Calculated properties

## monoclinic Sr4RhAg in C2/c, no. 15, (010)-oriented surface, 14.4 Å thin film
DFT-HSE06 results
workfunction: 2.6 eV

## orthorhombic In2AlNP2 in Imm2, no. 44, (010)-oriented surface, 9.8 Å thin film
DFT-HSE06 results
computed lowest direct band-gap energy E_dir: 0.753 eV

## triclinic Pt2Cu13 in P-1, no. 2
EAM (force field) results
average volume per atom: 12 Å³/atom

## tetragonal SrMg2InSn in I4mm, no. 107, (100)-oriented surface, 11.7 Å thin film
PET-MAD-S 1.6 (machine-learned potential) results
γ_surf: 0.8 J/m2

## cubic antiperovskite Ca3GeO, Sb atom occupying a Ge lattice site (SbGe), 1/8 substitution
optB88-vdW results
remark: doubtful: it includes the strain energy of another functional's geometry
substitutional energy: -0.7 eV

## Ti2VFe in P4/mmm
DFT-PBEsol results
density of states N(E) averaged over approximately EF ± 0.2 eV: 1.174 states/eV per atom
avg. Fermi velocity vF: 3.112 10⁵ m/s
G_VRH: 66.58 GPa
Hill-averaged Young's modulus: 177.0 GPa
elastic stiffness coefficient c11: 295.6 GPa
elastic stiffness coefficient c12: 117.5 GPa

## Rb4CdZnSn2 in C2/m
DFT-PBEsol results
enthalpy of formation: -0.2 eV/atom

## Li2TlI2Cl in I-42m
DFT-HSE06 results
enthalpy of formation: -1.3 eV/atom

## monoclinic Sc2PtSn in P21/m, no. 11, neutral vacant Pt site (VPt), 32-atom supercell, elemental reference states
MACE-MPA-0 (machine-learned potential) results
ΔEf: 3.0 eV

## monoclinic CdZnGe2O6 in C2/c, no. 15, (001)-oriented surface, 5.3 Å thin film
BEEF-vdW results
remark: doubtful: it includes the strain energy of another functional's geometry
γ_surf: 1.2 J/m2

## Pd7SnGe2 in I4/mmm, (100) surface, 8.0 Å film
rev-vdW-DF2 results
workfunction: 4.8 eV

## InGa3As3Sb in P3m1, Ge substituting for Ga (next to 1 As and 3 Sb), 1 in 12
DFT-r2SCAN results
remark: doubtful
substitutional energy: 1.1 eV

## Sr3CaAl8 in P3m1, Na substituting for Sr (next to 12 Al and 4 Sr), 1 in 9
DFT-HSE06 results
remark: doubtful: it includes the strain energy of another functional's geometry
substitutional energy: 0.8 eV

## HgSnBi2 in Fm-3m
DFT-r2SCAN results
remark: doubtful
density of states N(E) averaged over approximately EF ± 0.2 eV: 0.638 states/eV per atom
avg. Fermi velocity vF: 8.573 10⁵ m/s

## MgZn3SeTe3 in Cm, (010) surface, 6.4 Å film
DFT-PBEsol results
ionization potential (IP): 5.5 eV

## Li3VS3Se in R3m
DFT-HSE06 results
computed energy gap: 2.9 eV